We ran DFT-r2SCAN on the L12 Al3Sc(111) / about 5 Å of melt-quenched TiN / L12 Al3Sc(111) junction (the lowest in energy of 3 small samples, listed from the bottom up, close-packed rows parallel, the two leads aligned) (remark: a learned potential made the glass; the film has reacted with the leads) and found that its net Q_Bader/A of the bottom Al3Sc is 3.2 e/nm², its areal Bader charge density of the TiN is -14.5 e/nm² and its net charge per unit area of the upper Al3Sc from Bader analysis is 11.3 e/nm².